DFT results

At the DFT-PBE level, cubic IrSn2 (Fm-3m) (at 1 GPa) shows a density of states within about 0.2 eV of the Fermi level of 0.420 states/eV per atom and a mean Fermi velocity of 7.769 10⁵ m/s.
According to EAM (force field), trigonal CoCu2 (P-3m1) has a shear modulus (Hill average) of 55.89 GPa, a Young's modulus (Hill average) of 147.1 GPa, an elastic constant C11 of 236.0 GPa, an elastic constant C12 of 97.45 GPa, an elastic constant C13 of 72.26 GPa and an elastic constant C33 of 244.9 GPa.
At the MACE-MPA-0 (machine-learned potential) level, ReNiSb (F-43m) shows a longitudinal speed of sound in a polycrystal of 4.070 km/s, a transverse speed of sound in a polycrystal of 1.472 km/s and an elastic Debye temperature of 194.1 K.
At the PET-OMAD-S (machine-learned potential) level, monoclinic InGa2AlSb4 (Cm) (remark: without LO-TO splitting) shows a highest zone-center phonon frequency of 306 cm-1.